DFT results

Q: What does r²SCAN give for a (110) slab of tetragonal TiPd2Zn3 (P4mm, No. 99) (4.5 Å film)?
A: The mean distance to the nearest neighbour is 2.579 Å, the distance between the film's outermost nuclei is 2.718 Å and the shortest distance between two atoms is 2.526 Å.

Task: estimate the r²SCAN result for a (001) slab of tetragonal YNi4As2 (P4_2/mnm, No. 136) (7.5 Å film).
Answer: mean distance to the nearest neighbour 2.398 Å, distance between the film's outermost nuclei 5.898 Å and shortest distance between two atoms 2.281 Å

Q: What does r²SCAN give for a (100) slab of orthorhombic TaMo3CN (Imm2, No. 44) (4.3 Å film)?
A: The mean distance to the nearest neighbour is 2.113 Å, the distance between the film's outermost nuclei is 2.894 Å and the shortest distance between two atoms is 2.072 Å.

Q: What does r²SCAN give for a (11-20) slab of trigonal MgAu2ZnAl (P3m1, No. 156) (6.7 Å film)?
A: The mean distance to the nearest neighbour is 2.572 Å, the distance between the film's outermost nuclei is 4.732 Å and the shortest distance between two atoms is 2.515 Å.

Task: estimate the r²SCAN result for a (111) slab of cubic Mg2Sc6N (Fm-3m, No. 225) (15.7 Å film).
Answer: mean distance to the nearest neighbour 2.430 Å, distance between the film's outermost nuclei 13.17 Å and shortest distance between two atoms 2.177 Å

Task: estimate the r²SCAN result for a (110) slab of tetragonal MnFe3PtNi3 (P4mm, No. 99) (3.7 Å film).
Answer: mean distance to the nearest neighbour 2.433 Å, distance between the film's outermost nuclei 2.112 Å and shortest distance between two atoms 2.368 Å

Task: estimate the GGA-PBEsol result for the (110) surface of Ca4Ga2N (I41/amd) (8.4 Å film).
Answer: mean distance to the nearest neighbour 2.394 Å, distance between the film's outermost nuclei 7.495 Å and shortest distance between two atoms 2.164 Å

Q: What does r²SCAN give for a (10-11) slab of hexagonal MnSn (P6/mmm, No. 191) (10.6 Å film)?
A: The mean distance to the nearest neighbour is 2.697 Å, the distance between the film's outermost nuclei is 10.66 Å and the shortest distance between two atoms is 2.664 Å.